Calculated properties

Ni₄Pt₄Cu₃In₄Sn₄ (Amm2, no. 38)
functional: DFT (r2SCAN)
bulk modulus: 139 GPa

CsLa₂AgSe₄ (C2/m, no. 12)
functional: r2SCAN+rVV10
bulk modulus: 38 GPa

LiBa₄Lu₃H₆O₆ (Im3̄m, no. 229)
functional: DFT (r2SCAN)
bulk modulus: 87 GPa

Nb₄VS₄ (C2/m, no. 12)
functional: DFT (PBEsol)
bulk modulus: 147 GPa

RaBa₃O₄ (Pm3̄m, no. 221)
functional: DFT (LDA)
bulk modulus: 83 GPa

AlNbN₂ (P6₃mc, no. 186)
functional: DFT (r2SCAN)
bulk modulus: 257 GPa

ScZrMnAl₃ (R3m, no. 160)
functional: DFT (r2SCAN)
bulk modulus: 101 GPa

HfZr2S (P42/n)
functional: DFT (r2SCAN)
bulk modulus: 128 GPa

IrCu3H (Imma)
functional: DFT (r2SCAN)
bulk modulus: 197 GPa

pyrochlore Y2Ge2O7 (Fd-3m)
functional: r2SCAN+rVV10
bulk modulus: 221 GPa

BaCu₂SiTe₂Se₂ (P3₁21, no. 152)
functional: r2SCAN+rVV10
bulk modulus: 49 GPa

Pd₃Pb (Pm3̄m, no. 221)
functional: DFT (PBEsol)
bulk modulus: 160 GPa